DFT results

- InAl$_{2}$P$_{2}$As (#156): DFT (PBEsol) heat of formation -0.38 eV atom⁻¹
- RbCrF$_{4}$ (#127): PBE+U heat of formation -3.10 eV atom⁻¹